DFT results

Crystal, System, Functional, Remark, Result
short-circuited ZrB2(0001)/GaN(0001)/ZrB2(0001) capacitor with a wurtzite film and Zr-terminated electrodes, "abrupt single-domain model, 8 cation planes across the film, AlB2-type ZrB2 lattice-matched to the film by strain, polarization pointing toward higher plane numbers", r²SCAN+rVV10, not checked against measurements, PDOS of cation plane 7 at the Fermi level 0.0034 per eV per cation; PDOS of cation plane 8 at the Fermi level 0.0044 per eV per cation
Pt(001)/P4mm-PbTiO3(001)/Pt(001) junction in short circuit, "17 cation planes thick, ending in TiO2, at -2% biaxial strain, fcc Pt strained to fit the film, abrupt single-domain model, planes counted from the interface that the polarization points away from", r²SCAN+rVV10, not checked against measurements, PDOS of cation plane 7 at the Fermi level 4.1e-07 per eV per cation; PDOS of cation plane 8 at the Fermi level 1.1e-07 per eV per cation; PDOS of cation plane 9 at the Fermi level 1.2e-07 per eV per cation; PDOS of cation plane 10 at the Fermi level 3.4e-07 per eV per cation; PDOS of cation plane 11 at the Fermi level 2.6e-06 per eV per cation; PDOS of cation plane 12 at the Fermi level 8.3e-06 per eV per cation
a shorted capacitor of tetragonal (P4mm) KNbO3 (001) between IrO2-ended SrIrO3(001) electrodes, "17 cation planes thick, ending in KO, cubic perovskite SrIrO3 strained to fit the film, abrupt single-domain model, planes counted from the interface that the polarization points away from", r²SCAN+rVV10, not checked against measurements, PDOS of cation plane 7 at the Fermi level 1.3e-06 per eV per cation; PDOS of cation plane 8 at the Fermi level 2.9e-06 per eV per cation; PDOS of cation plane 9 at the Fermi level 2.8e-07 per eV per cation; PDOS of cation plane 10 at the Fermi level 4.3e-06 per eV per cation; PDOS of cation plane 11 at the Fermi level 6.3e-07 per eV per cation; PDOS of cation plane 12 at the Fermi level 7.6e-05 per eV per cation